Calculated properties

Ir(111) with a quarter monolayer of O adsorbed at fcc hollows in a (2×2) pattern, Si atom (bonded to 2 Cl, and to O and Ir of the surface) of intact adsorbed SiCl2, surface coverage 0.98 nm⁻² / r2SCAN on r2SCAN+rVV10 geometries (remark: a bond of the surface opens) / Bader charge of Si (ground state) 2.61 e / Bader charge of Si (with the core hole, counting its charge) 1.87 e / adsorbate's gain of Bader electrons with the core hole (which overstates the charge transfer) 1.32
4H-silicon carbide, Cd replacing Si, 4H polytype, charge 0, spin 1, on the hexagonal site of Si, about Cs symmetry, nucleus: Si with 4 C at 1.84 to 1.89 Å, 1.84 Å from the atom with the most spin, mean of 2 alike / PBEsol on HSE06 geometries (remark: the isotropic part lacks core polarization) / isotropic ²⁹Si hyperfine coupling a 5.46 MHz / axial ²⁹Si hyperfine coupling b (A∥ = a + 2b) -0.25 MHz
InF3 (01-12), reaction In(OH)* + 2 F* → In vacancy + InF2(OH)(g) at a top In atom (originally bonded to 6 F), simulation cell with a 1.17 nm² cross-section parallel to the surface / RPBE//r2SCAN+rVV10 (remark: not checked against measurements) / desorption energy of the etch product 3.28 eV
breaking of the Ge-O bond in a cluster model of SiGe oxide, Ge(OH)3-OSiH3, on reaction with H3PO4 in the aqueous phase, explicit solvation by 2 further H2O, 1 mol dm⁻³ etchant, associative mechanism as an alternative to the lowest route found / ωB97M-V/C-PCM//B3LYP-D4 (remark: this method missed its lab check) / Gibbs energy barrier at 25 °C (largest rise from the reactants or any minimum reached first) 55.8 kJ/mol
single Sn atom on freestanding monolayer 1H-WSe2 with one W and three adjacent Se atoms removed from the upper face / RPBE on r2SCAN+rVV10 geometries (remark: not checked against measurements; assumes that the spin changes freely; leaving the opening costs more) / barrier to pass through the sheet from its deepest site 0.80 eV
organosilicate glass (SiCOH) with one methyl group to three Si (modelled as Si30C10O55H30), reaction Si-CH3 + H2S → Si-SH + CH4 of one molecule with one Si-CH3 bond, at one 1.84 Å bond picked for a low transition state, with the attacked Si bonded to 3 O and 1 C, and the leaving C to 3 H and 1 Si at angles of 111°, 111° and 111° to the bond / r2SCAN+rVV10 (remark: this method missed its lab check on reaction energies; the glass is a bond-switching model) / free energy of reaction (each gas at 1 bar, with the by-product removed to the gas, 25 °C) -0.52 eV / free energy of reaction (each gas at 1 bar, with the by-product removed to the gas, 400 °C) -0.45 eV / free energy of reaction (each gas at 1 bar, with the by-product removed to the gas, 900 °C) -0.35 eV
gas-phase reaction Hf(CH3O)3Cp + cyclo[NHSiH2NHSiH2] → Hf(NHSiH2NHSiH2OCH3)(CH3O)2Cp, second reactant: a molecular model of a silazane ring of two Si; surface modeled: silicon nitride / collision-limit rate theory on PBE0-D3(BJ)//ωB97X-D3(BJ) (remark: not checked against measurements; no saddle was found, and the real rate may be far lower; the new group bends back onto the metal, which a surface may not allow; a structure keeps a stray imaginary mode; a second search found a slower path, over a saddle) / log10 of an upper bound on the rate constant in cm³ molecule⁻¹ s⁻¹ (100 °C, high-pressure limit) -9.6 / log10 of an upper bound on the rate constant in cm³ molecule⁻¹ s⁻¹ (200 °C, high-pressure limit) -9.5 / log10 of an upper bound on the rate constant in cm³ molecule⁻¹ s⁻¹ (300 °C, high-pressure limit) -9.5 / log10 of an upper bound on the rate constant in cm³ molecule⁻¹ s⁻¹ (400 °C, high-pressure limit) -9.6
zinc-blende InP (F-43m), Mn on In's site, in its lowest form at each charge / r2SCAN / isotropic principal value of the elastic dipole (positive if it expands the crystal) (charge -1, Fermi level at the valence band top) -3.5 eV